{"compound": "ordered Sc0.6In0.4N", "space_group": "I4/mmm", "method": "PBEsol", "lowest optical phonon at the zone centre (negative if imaginary) [cm⁻¹]": 105.5}